Calculated properties

With r2SCAN+rVV10 with HSE06 band edges, we obtain for ZnO(10-10) (P6_3mc)/GaS(0001) (P6_3/mmc) a VBO (ZnO − GaS) of -0.70 eV and a CBO (ZnO − GaS) of -0.46 eV.
With r2SCAN+rVV10 with HSE06 band edges, we obtain for P3121 Se(10-10) on I-42d MgGeP2(110) a VBO (Se − MgGeP2) of 0.46 eV and a CBO (Se − MgGeP2) of -0.05 eV.